r2SCAN+U run on BaCeCl5 (C2/c) finished: field gradient Vzz (Ba) = 4.43 ×10²¹ V/m², field gradient's asymmetry (Ba) = 0.19, quadrupole coupling size (Ba) = 25.3 MHz, highest NQR line (Ba) = 12.7 MHz
r2SCAN+rVV10 run on Ba6P3N (R-3) finished: electron mass (in the ab plane) = 0.35 m_e, electron mass (along c) = 0.37 m_e
DFT-r2SCAN run on TiNi3Pt4 (I4/mmm) finished: field gradient Vzz (Ti) = -2.25 ×10²¹ V/m², field gradient's asymmetry (Ti) = 0.00, quadrupole coupling size (Ti) = 13.4 MHz, highest NQR line (Ti) = 2.88 MHz
r2SCAN+rVV10 run on C10H14CrN2NaO8 (C2/c) finished: volume = 9 Å³/atom
r2SCAN+rVV10 shifted to the HSE06 gap run on CaN2I2 (C2/m) finished: refractive index at 589 nm (at 6° from c) = 1.76, refractive index at 589 nm (along b) = 1.80, refractive index at 589 nm (nearly perpendicular to the bc plane) = 1.85
DFT-r2SCAN run on Au3Sn2Ge (Cmc2_1) finished: reflectance (450 nm) = 70 %, reflectance (550 nm) = 70 %, reflectance (633 nm) = 69 %, reflectance (650 nm) = 69 %
r2SCAN+U run on Ba3Mn2ScO9 (P-3m1) finished: interband ε2 (0.5 eV) = 6.6, interband ε2 (0.75 eV) = 2.0, interband ε2 (1 eV) = 0.73, interband ε2 (1.25 eV) = 0.16, interband ε2 (1.5 eV) = 0.07, interband ε2 (2 eV) = 3.1
DFT-r2SCAN run on Y2Co3Al (P6_3/mmc) finished: Curie temperature = 808 K, mean field temperature = 1340 K, Curie Weiss temperature = 1340 K, magnon bandwidth = 798 meV
r2SCAN+rVV10 run on C40H28O2P2 (P-1) finished: nearest neighbours (C–H) = 1.08 Å, nearest neighbours (C–C) = 1.36 Å, nearest neighbours (P–O) = 1.49 Å
DFT-r2SCAN run on TiPd3Cu (Cmcm) finished: quadrupole coupling size (Cu) = 22.1 MHz, highest NQR line (Cu) = 11.1 MHz
DFT-r2SCAN run on Nb2Au (I4/mmm) finished: mean Bader charge (Nb) = 0.47 e, mean Bader charge (Au) = -0.93 e
DFT-r2SCAN run on Hf4C2TeS (P-6m2) finished: width of hyperbolic range = 0.00 eV, mean interband ε2 from 800 to 2500 nm = 32
r2SCAN+U run on ZnInVF6 (C2) finished: elastic constant (C44) = 9.8 GPa, elastic constant (C55) = 10.0 GPa, elastic constant (C66) = 13.8 GPa, elastic constant (C15) = 3.6 GPa, elastic constant (C25) = -4.1 GPa, elastic constant (C35) = -0.4 GPa
r2SCAN+U run on Sr4ZnFe3O12 (Im-3m) finished: unscreened plasma energy of free electrons = 2.74 eV, sunlight absorbed by an opaque piece = 65 %, daylight through a 10 nm film = 57 %, mean interband ε2 from 800 to 2500 nm = 8.6
DFT-r2SCAN run on Ni3Ga (I4/mmm) finished: volume = 11 Å³/atom
r2SCAN+rVV10 run on Y4Se3S2 (C2/m) finished: electrons per atom (filled shells, Y 4d) = 2.0, electrons per atom (filled shells, Se 4p) = 4.6, band centre from the Fermi level (filled shells, Se 4p) = -4.79 eV, electrons per atom (filled shells, S 3p) = 4.7, band centre from the Fermi level (filled shells, S 3p) = -4.36 eV